First-principles data

* SnSi2O6 in C222, at the lattice parameters of GeSi2O6: HSE06 calculated smallest direct gap 5.139 eV
* Nb3Ti2Si3 in P63/mcm, at the lattice parameters of Zr3Ti2Si3: PBEsol density of states within about 0.4 eV of the Fermi level 0.952 states/eV per atom
* WPF in P-6m2: LDA (VWN) density of states within about 0.2 eV of the Fermi level 0.898 states/eV per atom
* germanium disulphide (GeS2) in Pa-3: LDA calculated band gap 0.0 eV [measured: GeS2 (phase not stated): band gap = 3.4 eV]
* ordered Sc0.5In0.5N in P3m1, (0001) biaxial strain, ε = -2%: PET-OMAD-S (machine-learned potential) energy relative to the unstrained cell 8.767 meV/atom, mean in-plane stress, positive in tension -4.779 GPa
* ordered KTa0.5Nb0.5O3 in P4mm, uniaxial strain ε = +0.75% along [100]: PBE (remark: doubtful) hole mass (harmonic mean over directions) 1.553 m_e
* SbSe3 in P4/mmm, +3.6% [001]/[100] shear strain: PBE (remark: doubtful) mean Fermi velocity 10.49 10⁵ m/s
* CSiO4 in C2: MS2 (remark: doubtful: it includes the strain energy of another functional's geometry) energy of formation -1.7 eV per atom